DFT results

## SrZnSn (P6$_{3}$/mmc, no. 194)
r2SCAN results
phonon contribution to the Helmholtz free energy (T = 50 K): 19 meV/atom
phonon contribution to the Helmholtz free energy (T = 100 K): 13 meV/atom
phonon contribution to the Helmholtz free energy (T = 200 K): -15 meV/atom
phonon contribution to the Helmholtz free energy (T = 298 K): -54 meV/atom
phonon contribution to the Helmholtz free energy (T = 600 K): -218 meV/atom
phonon contribution to the Helmholtz free energy (T = 1000 K): -497 meV/atom

## Y3NiAl3Ge2 (P-62m)
r2SCAN results
phonon contribution to the Helmholtz free energy (T = 50 K): 34 meV/atom
phonon contribution to the Helmholtz free energy (T = 100 K): 31 meV/atom
phonon contribution to the Helmholtz free energy (T = 200 K): 15 meV/atom
phonon contribution to the Helmholtz free energy (T = 298 K): -12 meV/atom
phonon contribution to the Helmholtz free energy (T = 600 K): -137 meV/atom
phonon contribution to the Helmholtz free energy (T = 1000 K): -361 meV/atom

## lanthanum oxyorthosilicate (P2$_{1}$/c, no. 14)
r2SCAN results
phonon contribution to the Helmholtz free energy (T = 50 K): 70 meV/atom
phonon contribution to the Helmholtz free energy (T = 100 K): 68 meV/atom
phonon contribution to the Helmholtz free energy (T = 200 K): 58 meV/atom
phonon contribution to the Helmholtz free energy (T = 298 K): 40 meV/atom
phonon contribution to the Helmholtz free energy (T = 600 K): -50 meV/atom
phonon contribution to the Helmholtz free energy (T = 1000 K): -224 meV/atom

## MnV$_{2}$O$_{5}$ (Cmcm, no. 63)
r2SCAN+U results
phonon contribution to the Helmholtz free energy (T = 50 K): 70 meV/atom
phonon contribution to the Helmholtz free energy (T = 100 K): 69 meV/atom
phonon contribution to the Helmholtz free energy (T = 200 K): 61 meV/atom
phonon contribution to the Helmholtz free energy (T = 298 K): 47 meV/atom
phonon contribution to the Helmholtz free energy (T = 600 K): -32 meV/atom
phonon contribution to the Helmholtz free energy (T = 1000 K): -192 meV/atom

## CaNi$_{3}$(CO$_{3}$)$_{4}$ (R32, no. 155)
r2SCAN+U results
phonon contribution to the Helmholtz free energy (T = 50 K): 106 meV/atom
phonon contribution to the Helmholtz free energy (T = 100 K): 105 meV/atom
phonon contribution to the Helmholtz free energy (T = 200 K): 97 meV/atom
phonon contribution to the Helmholtz free energy (T = 298 K): 84 meV/atom
phonon contribution to the Helmholtz free energy (T = 600 K): 14 meV/atom
phonon contribution to the Helmholtz free energy (T = 1000 K): -127 meV/atom

## C16 Zr$_{2}$Fe
r2SCAN results
phonon contribution to the Helmholtz free energy (T = 50 K): 25 meV/atom
phonon contribution to the Helmholtz free energy (T = 100 K): 20 meV/atom
phonon contribution to the Helmholtz free energy (T = 200 K): -2 meV/atom
phonon contribution to the Helmholtz free energy (T = 298 K): -35 meV/atom
phonon contribution to the Helmholtz free energy (T = 600 K): -181 meV/atom
phonon contribution to the Helmholtz free energy (T = 1000 K): -435 meV/atom

## BaAgScS$_{3}$ (P2$_{1}$/m, no. 11)
r2SCAN results
phonon contribution to the Helmholtz free energy (T = 50 K): 31 meV/atom
phonon contribution to the Helmholtz free energy (T = 100 K): 26 meV/atom
phonon contribution to the Helmholtz free energy (T = 200 K): 6 meV/atom
phonon contribution to the Helmholtz free energy (T = 298 K): -25 meV/atom
phonon contribution to the Helmholtz free energy (T = 600 K): -162 meV/atom
phonon contribution to the Helmholtz free energy (T = 1000 K): -404 meV/atom

## HfZrO4 (Cmmm)
r2SCAN results
phonon contribution to the Helmholtz free energy (T = 50 K): 65 meV/atom
phonon contribution to the Helmholtz free energy (T = 100 K): 63 meV/atom
phonon contribution to the Helmholtz free energy (T = 200 K): 54 meV/atom
phonon contribution to the Helmholtz free energy (T = 298 K): 38 meV/atom
phonon contribution to the Helmholtz free energy (T = 600 K): -49 meV/atom
phonon contribution to the Helmholtz free energy (T = 1000 K): -220 meV/atom